DFT results

Crystal & Symmetry & System & Method & Remark & Result \\
\hline
spinel GaV2O4 & Fd-3m & - & DFT-r2SCAN & - & average surface energy γ$_{avg}$ of the Wulff particle 1.35 J m⁻²; degree of flatness of the equilibrium particle shape 1; elongation of the Wulff shape 1; formation energy of a 5 nm nanoparticle -2.305 eV/atom \\
Na2Tb3Mg2Zr2B8 & P-3m1 & - & r²SCAN+rVV10 & - & average surface energy γ$_{avg}$ of the Wulff particle 0.81 J m⁻²; area fraction of the dominant facet family in the Wulff shape 63 %; degree of flatness of the equilibrium particle shape 3.23; elongation of the Wulff shape 1; formation energy of a 5 nm nanoparticle -0.456 eV/atom \\
tetragonal CsOs$_{16}$Si$_{14}$Sb$_2$ & P4/mmm & - & DFT-r2SCAN & - & average surface energy γ$_{avg}$ of the Wulff particle 0.61 J m⁻²; area fraction of the dominant facet family in the Wulff shape 77 %; degree of flatness of the equilibrium particle shape 6.5; elongation of the Wulff shape 1; equilibrium morphology sphericity 0.54; formation energy of a 5 nm nanoparticle -0.172 eV/atom \\
orthorhombic K$_2$SiAs$_2$ & Ibam & - & r²SCAN+rVV10 & - & average surface energy γ$_{avg}$ of the Wulff particle 0.37 J m⁻²; area fraction of the dominant facet family in the Wulff shape 31 %; degree of flatness of the equilibrium particle shape 1.16; elongation of the Wulff shape 1.58; equilibrium morphology sphericity 0.89; formation energy of a 5 nm nanoparticle -0.492 eV/atom \\
rhombohedral AuAsS$_2$ & R$\bar{3}$ & - & r²SCAN+rVV10 & - & average surface energy γ$_{avg}$ of the Wulff particle 0.32 J m⁻²; area fraction of the dominant facet family in the Wulff shape 29 %; degree of flatness of the equilibrium particle shape 1.04; elongation of the Wulff shape 1; equilibrium morphology sphericity 0.96; formation energy of a 5 nm nanoparticle 0.033 eV/atom \\
rhombohedral LiPt$_2$Al$_4$ & R$\bar{3}$m & - & DFT-r2SCAN & - & average surface energy γ$_{avg}$ of the Wulff particle 1.33 J m⁻²; area fraction of the dominant facet family in the Wulff shape 36 %; degree of flatness of the equilibrium particle shape 1.16; elongation of the Wulff shape 1; equilibrium morphology sphericity 0.92; formation energy of a 5 nm nanoparticle -0.778 eV/atom \\
KLa3Eu2 & P-3m1 & - & r²SCAN+rVV10 & - & average surface energy γ$_{avg}$ of the Wulff particle 0.43 J m⁻²; area fraction of the dominant facet family in the Wulff shape 51 %; degree of flatness of the equilibrium particle shape 2.13; elongation of the Wulff shape 1; equilibrium morphology sphericity 0.82; formation energy of a 5 nm nanoparticle 0.225 eV/atom \\
beta-AlF$_3$ & - & - & DFT-r2SCAN & with most of the surface rearranged & average surface energy γ$_{avg}$ of the Wulff particle 0.81 J m⁻²; area fraction of the dominant facet family in the Wulff shape 57 %; degree of flatness of the equilibrium particle shape 1.24; elongation of the Wulff shape 1.23; equilibrium morphology sphericity 0.86; formation energy of a 5 nm nanoparticle -3.776 eV/atom \\
ThNa₂Br₄Cl₂ & #136 & face: (0 0 1) & r²SCAN+rVV10 & - & average surface energy γ$_{avg}$ of the Wulff particle 0.20 J m⁻²; area fraction of the dominant facet family in the Wulff shape 49 %; degree of flatness of the equilibrium particle shape 1; elongation of the Wulff shape 1.04; equilibrium morphology sphericity 0.91; formation energy of a 5 nm nanoparticle -1.979 eV/atom \\
NaZr2B5 & R-3m & - & r²SCAN+rVV10 & - & average surface energy γ$_{avg}$ of the Wulff particle 0.89 J m⁻²; area fraction of the dominant facet family in the Wulff shape 78 %; degree of flatness of the equilibrium particle shape 6.61; elongation of the Wulff shape 1; equilibrium morphology sphericity 0.54; formation energy of a 5 nm nanoparticle -0.615 eV/atom \\
tetragonal NbS & I4$_1$md & - & r²SCAN+rVV10 & - & average surface energy γ$_{avg}$ of the Wulff particle 1.37 J m⁻²; area fraction of the dominant facet family in the Wulff shape 41 %; degree of flatness of the equilibrium particle shape 1.16; elongation of the Wulff shape 1; equilibrium morphology sphericity 0.95; formation energy of a 5 nm nanoparticle -0.959 eV/atom \\
tetragonal NiAs$_2$O$_4$ & P4$_2$/mbc & - & DFT-r2SCAN & - & average surface energy γ$_{avg}$ of the Wulff particle 0.44 J m⁻²; area fraction of the dominant facet family in the Wulff shape 52 %; degree of flatness of the equilibrium particle shape 1; elongation of the Wulff shape 1.85; equilibrium morphology sphericity 0.86; formation energy of a 5 nm nanoparticle -1.220 eV/atom \\
monoclinic Fe$_2$O(NO$_3$)$_4$ & C2 & - & r²SCAN+U+rVV10 & with most of the surface rearranged & average surface energy γ$_{avg}$ of the Wulff particle 0.26 J m⁻²; degree of flatness of the equilibrium particle shape 1.11 \\
K2BeSiS4 & C2/c & - & DFT-r2SCAN & - & average surface energy γ$_{avg}$ of the Wulff particle 0.29 J m⁻²; area fraction of the dominant facet family in the Wulff shape 19 %; degree of flatness of the equilibrium particle shape 1.44; elongation of the Wulff shape 1.09; equilibrium morphology sphericity 0.90; formation energy of a 5 nm nanoparticle -1.204 eV/atom \\
hexagonal LiCoP & P$\bar{6}$2m & face: (0 0 1) & r²SCAN+rVV10 & - & average surface energy γ$_{avg}$ of the Wulff particle 1.57 J m⁻²; area fraction of the dominant facet family in the Wulff shape 56 %; degree of flatness of the equilibrium particle shape 1.26; elongation of the Wulff shape 1; equilibrium morphology sphericity 0.95; formation energy of a 5 nm nanoparticle -0.407 eV/atom \\
tetragonal TaSiAs & P4/nmm & - & DFT-r2SCAN & - & average surface energy γ$_{avg}$ of the Wulff particle 1.44 J m⁻²; area fraction of the dominant facet family in the Wulff shape 38 %; degree of flatness of the equilibrium particle shape 1.77; elongation of the Wulff shape 1; equilibrium morphology sphericity 0.88; formation energy of a 5 nm nanoparticle -0.349 eV/atom \\